Computed values

[DFT (r2SCAN)] Rh4Ga3Sn [I4/mmm, tetragonal]: 4d-projected electron count per Rh site in the occupied bands = 8.4, barycentre of the filled part of the Rh 4d band referenced to the Fermi energy = -2.95 eV, 4s-projected electron count per Ga site in the occupied bands = 1.0, barycentre of the filled part of the Ga 4s band referenced to the Fermi energy = -7.92 eV, 4p-projected electron count per Ga site in the occupied bands = 2.0, barycentre of the filled part of the Ga 4p band referenced to the Fermi energy = -4.69 eV
[r2SCAN+rVV10] Ba2MgAl2Sb4 [C2/m]: 5p-projected electron count per Ba site in the occupied bands = 6.0, centroid of the occupied Ba 5p PDOS (E_VBM = 0) = -14.29 eV, 3p-projected electron count per Al site in the occupied bands = 2.0, 5s-projected electron count per Sb site in the occupied bands = 1.6, centroid of the occupied Sb 5s PDOS (E_VBM = 0) = -9.28 eV, 5p-projected electron count per Sb site in the occupied bands = 4.3
[r2SCAN+rVV10] Pb2As2Po5 [P-3m1, trigonal]: 4p-projected electron count per As site in the occupied bands = 3.1, barycentre of the filled part of the As 4p band referenced to the Fermi energy = -3.59 eV, 6p-projected electron count per Po site in the occupied bands = 4.1, barycentre of the filled part of the Po 6p band referenced to the Fermi energy = -2.53 eV
[r2SCAN+rVV10] CdInAsS [R3m]: 4d-projected electron count per Cd site in the occupied bands = 10, centroid of the occupied Cd 4d PDOS (E_VBM = 0) = -8.43 eV, 5s-projected electron count per In site in the occupied bands = 1.0, centroid of the occupied In 5s PDOS (E_VBM = 0) = -6.03 eV, 5p-projected electron count per In site in the occupied bands = 1.7, 4s-projected electron count per As site in the occupied bands = 1.5
[r2SCAN+rVV10] La2Sn3Bi3 [Pmmm]: 5d-projected electron count per La site in the occupied bands = 2.2, barycentre of the filled part of the La 5d band referenced to the Fermi energy = -2.86 eV, 4f-projected electron count per La site in the occupied bands = 0.2, barycentre of the filled part of the La 4f band referenced to the Fermi energy = -1.11 eV, 5s-projected electron count per Sn site in the occupied bands = 1.6, barycentre of the filled part of the Sn 5s band referenced to the Fermi energy = -6.94 eV
[DFT (r2SCAN)] YScRu2 [Fm-3m]: 4d-projected electron count per Y site in the occupied bands = 2.2, barycentre of the filled part of the Y 4d band referenced to the Fermi energy = -2.00 eV, 3d-projected electron count per Sc site in the occupied bands = 1.7, barycentre of the filled part of the Sc 3d band referenced to the Fermi energy = -1.61 eV, 4d-projected electron count per Ru site in the occupied bands = 7.5, barycentre of the filled part of the Ru 4d band referenced to the Fermi energy = -1.53 eV
[DFT (r2SCAN)] Ti4SnBi [C2/m, monoclinic]: 6s-projected electron count per Bi site in the occupied bands = 1.6, barycentre of the filled part of the Bi 6s band referenced to the Fermi energy = -11.88 eV, 6p-projected electron count per Bi site in the occupied bands = 3.6, barycentre of the filled part of the Bi 6p band referenced to the Fermi energy = -3.71 eV
[DFT (r2SCAN)] Hf3NbZn8 [P3m1, trigonal]: 5d-projected electron count per Hf site in the occupied bands = 3.6, barycentre of the filled part of the Hf 5d band referenced to the Fermi energy = -1.82 eV, 4d-projected electron count per Nb site in the occupied bands = 4.8, barycentre of the filled part of the Nb 4d band referenced to the Fermi energy = -1.60 eV, 3d-projected electron count per Zn site in the occupied bands = 9.9, barycentre of the filled part of the Zn 3d band referenced to the Fermi energy = -7.43 eV
[DFT (r2SCAN)] BaZnZr2N4 [Cmcm, orthorhombic]: 2p-projected electron count per N site in the occupied bands = 4.4, centroid of the occupied N 2p PDOS (E_VBM = 0) = -2.40 eV
[DFT (r2SCAN)] CsRbGa2As2O7 [Imm2, orthorhombic]: 5p-projected electron count per Cs site in the occupied bands = 5.9, centroid of the occupied Cs 5p PDOS (E_VBM = 0) = -6.98 eV, 4p-projected electron count per Rb site in the occupied bands = 6.0, centroid of the occupied Rb 4p PDOS (E_VBM = 0) = -9.61 eV, 4s-projected electron count per Ga site in the occupied bands = 0.5, centroid of the occupied Ga 4s PDOS (E_VBM = 0) = -6.17 eV
[r2SCAN+rVV10] MoTeS [R3m, rhombohedral]: 4d-projected electron count per Mo site in the occupied bands = 5.3, centroid of the occupied Mo 4d PDOS (E_VBM = 0) = -3.12 eV, 5s-projected electron count per Te site in the occupied bands = 1.8, centroid of the occupied Te 5s PDOS (E_VBM = 0) = -11.80 eV, 5p-projected electron count per Te site in the occupied bands = 4.0, centroid of the occupied Te 5p PDOS (E_VBM = 0) = -3.72 eV
[DFT (r2SCAN)] CaMgPtGa [Amm2, orthorhombic]: 5d-projected electron count per Pt site in the occupied bands = 9.3, barycentre of the filled part of the Pt 5d band referenced to the Fermi energy = -3.52 eV, 4s-projected electron count per Ga site in the occupied bands = 1.5, barycentre of the filled part of the Ga 4s band referenced to the Fermi energy = -6.24 eV, 4p-projected electron count per Ga site in the occupied bands = 2.8, barycentre of the filled part of the Ga 4p band referenced to the Fermi energy = -2.58 eV
[DFT (r2SCAN)] Ra3CdSi2O8 [P-3m1]: 4d-projected electron count per Cd site in the occupied bands = 9.9, centroid of the occupied Cd 4d PDOS (E_VBM = 0) = -6.69 eV, 3p-projected electron count per Si site in the occupied bands = 0.9, centroid of the occupied Si 3p PDOS (E_VBM = 0) = -3.42 eV, 2p-projected electron count per O site in the occupied bands = 5.3, centroid of the occupied O 2p PDOS (E_VBM = 0) = -1.95 eV
[DFT (r2SCAN)] Zn2Ga5 [R-3m, rhombohedral]: 3d-projected electron count per Zn site in the occupied bands = 9.9, barycentre of the filled part of the Zn 3d band referenced to the Fermi energy = -7.88 eV, 4s-projected electron count per Ga site in the occupied bands = 1.3, barycentre of the filled part of the Ga 4s band referenced to the Fermi energy = -5.82 eV, 4p-projected electron count per Ga site in the occupied bands = 2.1, barycentre of the filled part of the Ga 4p band referenced to the Fermi energy = -3.75 eV
[DFT (r2SCAN)] YSc12Al3 [P4/mmm, tetragonal]: 4d-projected electron count per Y site in the occupied bands = 2.4, barycentre of the filled part of the Y 4d band referenced to the Fermi energy = -1.01 eV, 3d-projected electron count per Sc site in the occupied bands = 1.8, barycentre of the filled part of the Sc 3d band referenced to the Fermi energy = -1.01 eV, 3p-projected electron count per Al site in the occupied bands = 2.8, barycentre of the filled part of the Al 3p band referenced to the Fermi energy = -1.86 eV
[DFT (r2SCAN)] PtAu4Zn5 [P4/mmm, tetragonal]: 5d-projected electron count per Pt site in the occupied bands = 9.4, barycentre of the filled part of the Pt 5d band referenced to the Fermi energy = -3.50 eV, 5d-projected electron count per Au site in the occupied bands = 9.8, barycentre of the filled part of the Au 5d band referenced to the Fermi energy = -5.15 eV, 3d-projected electron count per Zn site in the occupied bands = 10, barycentre of the filled part of the Zn 3d band referenced to the Fermi energy = -7.85 eV
[DFT (r2SCAN)] Hf5PdSb3 [P63/mcm, hexagonal]: 5p-projected electron count per Sb site in the occupied bands = 3.5, barycentre of the filled part of the Sb 5p band referenced to the Fermi energy = -4.05 eV
[DFT (r2SCAN)] AgGa8Al6 [P-3, trigonal]: 4d-projected electron count per Ag site in the occupied bands = 9.7, barycentre of the filled part of the Ag 4d band referenced to the Fermi energy = -5.79 eV, 4s-projected electron count per Ga site in the occupied bands = 1.1, barycentre of the filled part of the Ga 4s band referenced to the Fermi energy = -5.97 eV, 4p-projected electron count per Ga site in the occupied bands = 2.0, barycentre of the filled part of the Ga 4p band referenced to the Fermi energy = -3.97 eV
[DFT (r2SCAN)] ThAu2Al2 [P4/nmm, tetragonal]: 6d-projected electron count per Th site in the occupied bands = 2.9, barycentre of the filled part of the Th 6d band referenced to the Fermi energy = -2.41 eV, 5f-projected electron count per Th site in the occupied bands = 0.4, barycentre of the filled part of the Th 5f band referenced to the Fermi energy = -1.90 eV, 5d-projected electron count per Au site in the occupied bands = 9.5, barycentre of the filled part of the Au 5d band referenced to the Fermi energy = -5.63 eV
[DFT (r2SCAN)] Fr4Pa3O10 [I4/mmm]: 6d-projected electron count per Pa site in the occupied bands = 1.7, barycentre of the filled part of the Pa 6d band referenced to the Fermi energy = -2.71 eV, 5f-projected electron count per Pa site in the occupied bands = 1.5, barycentre of the filled part of the Pa 5f band referenced to the Fermi energy = -1.37 eV, 2p-projected electron count per O site in the occupied bands = 4.7, barycentre of the filled part of the O 2p band referenced to the Fermi energy = -1.47 eV
[r2SCAN+U+rVV10] Ag2PbCuBr6 [P1, triclinic]: 4d-projected electron count per Ag site in the occupied bands = 9.9, barycentre of the filled part of the Ag 4d band referenced to the Fermi energy = -2.71 eV, 6s-projected electron count per Pb site in the occupied bands = 2.0, barycentre of the filled part of the Pb 6s band referenced to the Fermi energy = -7.23 eV, 6p-projected electron count per Pb site in the occupied bands = 1.4, 3d-projected electron count per Cu site in the occupied bands = 9.6
[DFT (r2SCAN)] Mg5Zr [P4/mmm, tetragonal]: 4d-projected electron count per Zr site in the occupied bands = 3.6, barycentre of the filled part of the Zr 4d band referenced to the Fermi energy = -1.09 eV
[DFT (r2SCAN)] Ag8Au3 [C2/m, monoclinic]: 4d-projected electron count per Ag site in the occupied bands = 9.9, barycentre of the filled part of the Ag 4d band referenced to the Fermi energy = -4.69 eV, 5d-projected electron count per Au site in the occupied bands = 9.8, barycentre of the filled part of the Au 5d band referenced to the Fermi energy = -4.32 eV
[DFT (r2SCAN)] Ca2Cu4SnAs3 [P-4m2, tetragonal]: 4s-projected electron count per As site in the occupied bands = 1.7, barycentre of the filled part of the As 4s band referenced to the Fermi energy = -11.41 eV, 4p-projected electron count per As site in the occupied bands = 4.3, barycentre of the filled part of the As 4p band referenced to the Fermi energy = -3.59 eV
[r2SCAN+rVV10] C18H18CoN4O6 [P-1, triclinic]: 2p-projected electron count per N site in the occupied bands = 3.6, centroid of the occupied N 2p PDOS (E_VBM = 0) = -6.30 eV, 1s-projected electron count per H site in the occupied bands = 0.6, centroid of the occupied H 1s PDOS (E_VBM = 0) = -7.32 eV, 3d-projected electron count per Co site in the occupied bands = 7.2, centroid of the occupied Co 3d PDOS (E_VBM = 0) = -1.81 eV
[r2SCAN+U+rVV10] V6O5F19 [P1, triclinic]: 3d-projected electron count per V site in the occupied bands = 2.7, centroid of the occupied V 3d PDOS (E_VBM = 0) = -4.56 eV, 2p-projected electron count per O site in the occupied bands = 4.5, centroid of the occupied O 2p PDOS (E_VBM = 0) = -3.24 eV, 2p-projected electron count per F site in the occupied bands = 5.4, centroid of the occupied F 2p PDOS (E_VBM = 0) = -3.75 eV
[DFT (r2SCAN)] ScTiCu4GaAl [P4/mmm, tetragonal]: 3d-projected electron count per Sc site in the occupied bands = 2.1, barycentre of the filled part of the Sc 3d band referenced to the Fermi energy = -2.48 eV, 3d-projected electron count per Ti site in the occupied bands = 3.1, barycentre of the filled part of the Ti 3d band referenced to the Fermi energy = -2.18 eV, 3d-projected electron count per Cu site in the occupied bands = 9.7, barycentre of the filled part of the Cu 3d band referenced to the Fermi energy = -3.73 eV
[DFT (r2SCAN)] LaAu4In2 [I4/mmm, tetragonal]: 5d-projected electron count per La site in the occupied bands = 2.2, barycentre of the filled part of the La 5d band referenced to the Fermi energy = -3.07 eV, 4f-projected electron count per La site in the occupied bands = 0.2, barycentre of the filled part of the La 4f band referenced to the Fermi energy = -2.56 eV, 5d-projected electron count per Au site in the occupied bands = 9.6, barycentre of the filled part of the Au 5d band referenced to the Fermi energy = -4.96 eV
[DFT (r2SCAN)] PrNiZn [P-62m, hexagonal]: 5d-projected electron count per Pr site in the occupied bands = 2.7, barycentre of the filled part of the Pr 5d band referenced to the Fermi energy = -2.12 eV, 3d-projected electron count per Ni site in the occupied bands = 9.0, barycentre of the filled part of the Ni 3d band referenced to the Fermi energy = -1.74 eV, 3d-projected electron count per Zn site in the occupied bands = 10, barycentre of the filled part of the Zn 3d band referenced to the Fermi energy = -7.21 eV
[r2SCAN+rVV10] CsTl2U3S8 [Cm, monoclinic]: 5p-projected electron count per Cs site in the occupied bands = 6.0, centroid of the occupied Cs 5p PDOS (E_VBM = 0) = -8.50 eV, 6s-projected electron count per Tl site in the occupied bands = 1.9, centroid of the occupied Tl 6s PDOS (E_VBM = 0) = -4.81 eV, 6p-projected electron count per Tl site in the occupied bands = 0.9, 6d-projected electron count per U site in the occupied bands = 2.4
[r2SCAN+U] Mg3FeAl8Si10O36 [C2, monoclinic]: 3d-projected electron count per Fe site in the occupied bands = 6.2, centroid of the occupied Fe 3d PDOS (E_VBM = 0) = -3.22 eV, 3p-projected electron count per Al site in the occupied bands = 0.7, centroid of the occupied Al 3p PDOS (E_VBM = 0) = -5.39 eV, 3p-projected electron count per Si site in the occupied bands = 0.9, centroid of the occupied Si 3p PDOS (E_VBM = 0) = -6.00 eV
[DFT (r2SCAN)] HoCuP2 [P4/nmm, tetragonal]: 5d-projected electron count per Ho site in the occupied bands = 2.3, 3d-projected electron count per Cu site in the occupied bands = 9.7, barycentre of the filled part of the Cu 3d band referenced to the Fermi energy = -3.38 eV, 3p-projected electron count per P site in the occupied bands = 3.7, barycentre of the filled part of the P 3p band referenced to the Fermi energy = -3.52 eV